Calculated properties

r²SCAN gives In2Ga2NAs3 (Cm, #8) a Γ-point frequency of the computational cell's topmost phonon branch of 557.1 cm^-1 and a ΔE_mix vs. Cm Ga4NAs3 and Cm In4NAs3 of -17.37 meV atom⁻¹. GGA-PBEsol gives YIn2AlN4 (Pm) (remark: doubtful) a total (electronic + ionic) dielectric constant of 12.6. optB88-vdW gives RaSrSe2 (R-3m) a m_h* (harmonic average over directions) of 0.449 mₑ. r²SCAN+D3(BJ)-ATM gives KCaAt3 (P63/mmc, #194) a m_h* (harmonic average over directions) of 0.831 mₑ.